[r²SCAN] Al3 Ti2 Zn1 (Cmmm): volume = 15.5 Å³ per atom
[r²SCAN] (0001)-oriented Hf2 N4 Zr1 surface (R3̄m): ionization potential = 6.23 eV
[r²SCAN+rVV10] S1 Sb1 Se1 Tl1 (P1̄): density = 6.43 g/cm³, energy above competing phases = 15 meV/atom, cohesive energy = 3.12 eV/atom
[HSE06] Cr4 Ga1 (R3̄m): calculated band gap = 0.20 eV
[r²SCAN] N15 Ta5 Ti8 (P1̄): mean ε2 of the transitions between bands from 800 to 2500 nm = 52.5, mean absorption of a small sphere in water from 700 to 1350 nm = 3.8 μm² per μm³, mean absorption of a small sphere in water from 400 to 700 nm = 33.3 μm² per μm³
[r²SCAN+rVV10] (103)-oriented N1 Sn2 Th1 surface (P4/nmm): work function = 3.48 eV
[HSE06+D3] chalcopyrite-type ZnSnSb₂: energy of formation = -0.05 eV per atom
[r²SCAN+D4] Mo4 P3 Te2 (R3m): volume = 17.8 Å³ per atom
[r²SCAN+D4] (BF3)(SOF2)(CF4)2 (P1), (111) surface: surface energy = 0.07 J/m²
[r²SCAN] K1 S4 Sb1 Sc4 (P6₃/mmc): density = 3.67 g/cm³, energy above competing phases = 29 meV/atom, cohesive energy = 4.99 eV/atom, states at Fermi level = 0.40 per eV per atom
[r²SCAN+rVV10] MgHgZn2Se4 (I-42m): lattice thermal conductivity along a at 300 K by the Boltzmann equation in r2SCAN = 2.58 W/(m K), lattice thermal conductivity along b at 300 K by the Boltzmann equation in r2SCAN = 2.58 W/(m K), lattice thermal conductivity along c at 300 K by the Boltzmann equation in r2SCAN = 1.97 W/(m K), free path beyond which half of the heat is carried at 300 K by the Boltzmann equation in r2SCAN = 18.6 nm, mean lattice thermal conductivity with one isotope of each element at 300 K by the Boltzmann equation in r2SCAN = 2.43 W/(m K), share of the heat-carrying phonons' scattering that is by four-phonon collisions at 300 K by the Boltzmann equation in r2SCAN = 26.0 %
[HSE06] Cu1 Gd1 O2 (Pnma) (remark: without scattering by spins): lattice thermal conductivity along a at 300 K by the Boltzmann equation in HSE06 = 5.30 W/(m K), lattice thermal conductivity along b at 300 K by the Boltzmann equation in HSE06 = 10.22 W/(m K), lattice thermal conductivity along c at 300 K by the Boltzmann equation in HSE06 = 6.65 W/(m K), mean lattice thermal conductivity with one isotope of each element at 300 K by the Boltzmann equation in HSE06 = 7.48 W/(m K), lattice thermal conductivity in its best direction at 300 K by the Boltzmann equation in HSE06 = 10.22 W/(m K)